Simulation summary

[r²SCAN] a-InGaO (In:Ga = 1:2), Ga atom (with a share of the trapped electrons; neighbours O at 1.86, 1.89 and 1.91 Å; nearest metal Ga at 2.67 Å; 1.63 Å from the defect) at an O vacancy (charge 0; the missing O was bonded to 3 Ga; nearest metals Ga at 1.6 Å, Ga at 1.7 Å, Ga at 2.3 Å, Ga at 2.9 Å and Ga at 3.1 Å) (remark: a learned potential made the glass): sphere-projected s population difference for the same atom (defective minus defect-free) = 0.08
[HSE06 on r2SCAN geometries] a-InZnO (In:Zn = 1:5), O atom (bonded to 4 Zn at 1.88 to 2.02 Å) (the lower in coupling of 2 such), defect-free, quenched sample 6 (remark: such values missed their lab check; a learned potential made the glass; the sign means little, as η is near 1): ¹⁷O quadrupolar coupling constant C_Q = -2.26 MHz